Calculated properties

DFT-PBEsol gives the (010) facet of PtNiGe2 (space group Pmc2_1, no. 26) (11.9-Å-thick slab) a surface formation energy of 1.92 J/m^2. r²SCAN+SOC gives the (11-20) facet of ScAuGe (space group P6_3mc, no. 186) (4.3-Å-thick slab) (remark: doubtful: it includes the strain energy of another functional's geometry) a surface formation energy of 1.33 J/m^2. DFT-PBE predicts that the (110) facet of Co2GaSn (space group P4/mmm, no. 123) (8.6-Å-thick slab) has a surface formation energy of 0.83 J/m^2. DFT-PBEsol gives the (001) surface of MoPt2-type VPt2 (space group Immm) (16.8 Å film) (remark: doubtful: it includes the strain energy of another functional's geometry) a surface formation energy of 2.65 J/m^2. DFT-r2SCAN predicts that the (11-20) facet of Sc3InN4 (space group R-3m, no. 166) (6.4-Å-thick slab) (remark: doubtful: it includes the strain energy of another functional's geometry) has a surface formation energy of 2.45 J/m^2. DFT-r2SCAN predicts that the (100) facet of LaRhSi3 (space group I4mm, no. 107) (8.5-Å-thick slab) has a surface formation energy of 1.22 J/m^2. r²SCAN+rVV10 predicts that the (001) facet of wulfenite (lead molybdate) (15.4-Å-thick slab) has a surface formation energy of 0.49 J/m^2. r²SCAN+rVV10 predicts that the (11-20) facet of MgCdTe2 (space group R3m, no. 160) (7.0-Å-thick slab) (remark: doubtful: it includes the strain energy of another functional's geometry) has a surface formation energy of 0.43 J/m^2. AM05 gives the (110) surface of B2 RuAl (space group Pm-3m) (4.2 Å film) a surface formation energy of 2.78 J/m^2. PET-MAD-S 1.6 (machine-learned potential) gives the (001) facet of CoPdSi2 (space group P2_1, no. 4) (9.2-Å-thick slab) a surface formation energy of 1.34 J/m^2. DFT (LDA) gives the (001) facet of B20 PtAl (space group P2_13, no. 198) (9.8-Å-thick slab) (remark: doubtful: it includes the strain energy of another functional's geometry) a surface formation energy of 1.74 J/m^2. PBE+D3(BJ) predicts that the (11-20) surface of InAlSbBi (space group R3m) (6.9 Å film) has a surface formation energy of 0.59 J/m^2. rev-vdW-DF2 gives the (100) surface of PtPdSi2 (space group Pmn21) (3.5 Å film) a surface formation energy of 1.36 J/m^2. DFT-PBEsol predicts that the (11-20) facet of Ca2SbCl (space group P3m1, no. 156) (9.2-Å-thick slab) has a surface formation energy of 0.51 J/m^2. DFT-PBE predicts that the (100) facet of In2AlSb3 (space group I-4m2, no. 119) (6.9-Å-thick slab) has a surface formation energy of 0.43 J/m^2. revPBE+D3(BJ) predicts that the (111) facet of SrBi3 (space group Pm-3m, no. 221) (8.6-Å-thick slab) (remark: doubtful: it includes the strain energy of another functional's geometry) has a surface formation energy of 0.77 J/m^2. RPBE gives the (100) facet of tin monophosphide (space group I4mm, no. 107) (9.5-Å-thick slab) a surface formation energy of 0.46 J/m^2. DFT-PBEsol predicts that the (101) facet of CsFe2As2 (space group I4/mmm, no. 139) (3.6-Å-thick slab) has a surface formation energy of 0.92 J/m^2. SevenNet-0 (machine-learned potential) gives the (100) facet of rutile magnesium fluoride (11.7-Å-thick slab) a surface formation energy of 0.67 J/m^2. DFT-PBEsol predicts that the (001) facet of K4NaCl5 (space group I4/m, no. 87) (9.2-Å-thick slab) has a surface formation energy of 0.13 J/m^2. PET-MAD-S 1.6 (machine-learned potential) predicts that the (100) surface of Ti3CN2 (space group C2/m) (4.5 Å film) has a surface formation energy of 3.80 J/m^2. MACE-MPA-0 (machine-learned potential) predicts that the (100) facet of zirconium titanate (space group Pmn2_1, no. 31) (5.8-Å-thick slab) has a surface formation energy of 0.37 J/m^2. DFT-PBEsol predicts that the (010) surface of Sb4SeTe5 (space group C2/m) (8.5 Å film) has a surface formation energy of 0.39 J/m^2. DFT-PBEsol predicts that the (11-20) facet of hR6-calcium disilicide (3.9-Å-thick slab) has a surface formation energy of 0.95 J/m^2.